DFT results

When Bi₂LiO₆Sb (R3) is calculated with HSE06, the calculated VBM–CBM gap is 4.48 eV. When IKO₃ (P2₁2₁2₁) is calculated with HSE06, the calculated lowest direct bandgap is 4.31 eV. Experiment gives IKO3 (P1) an optical gap of 4.02 eV (single crystal, 298 K, optical absorption edge). We ran r²SCAN, from the optical spectrum on BLi₂Pt₂ (P4/mbm) and found that its intraband plasma energy ħω_p is 4.48 eV. When AgPd₅Se (P4/mmm) is calculated with r²SCAN+rVV10, from the Fermi surface, the average Drude plasma frequency is 4.66 eV. We ran r2SCAN on Sb₂Tc (I4/mcm) and found that its volumetric mass density is 9.34 g/cm3, its energy of cohesion is 3.71 eV atom⁻¹ and its density of states at the Fermi level is 0.511 per eV per atom. When Au₃ITe (P2₁/m) is calculated with r²SCAN+rVV10, the effective mass of electrons is 0.08 m_e. We ran HSE06 on GeO₄Ti (Cmmm) and found that its calculated lowest direct bandgap is 2.90 eV. When O₁₅Sn₄SrTa₄ (P3̄m1) (gap: G0W0, wavelength: 285, thickness: 500) is calculated with an independent-particle absorption spectrum (r²SCAN, shifted to G0W0's gap), the calculated offset of the absorption edge above Eg is 0.42 eV, the index of refraction n for 285 nm light is 2.91 and the refractive-index anisotropy at 285 nm is 0.619. We ran r²SCAN+rVV10 on GaN₂Sc (P3m1) and found that its conduction-band density of states effective mass is 2.00 m_e, its effective electron mass mn* in the direction of lowest mass is 0.47 m_e, its m*e along the heaviest axis is 1.65 m_e, its energy of the next band above the CBM at the same k-point, relative to the CBM is 1.75 eV, its m*_DOS,h is 1.71 m_e and its effective hole mass mh* along the direction of smallest mass is 0.68 m_e. When C₃Ga₂N₆ (R3̄c) is calculated with r2SCAN, the static εr is 11.8. When zircon-type O₈PbThV₂ (I4̄m2) is calculated with r2SCAN, the conduction-band density of states effective mass is 1.50 m_e, the effective electron mass mn* in the direction of lowest mass is 1.54 m_e, the m*e along the heaviest axis is 1.59 m_e, the energy of the next band above the CBM at the same k-point, relative to the CBM is 0.59 eV, the m*_DOS,h is 2.05 m_e and the effective hole mass mh* along the direction of smallest mass is 0.99 m_e. We ran r2SCAN on PaAs (Fm-3m) and found that its formation energy is -1.21 eV atom⁻¹.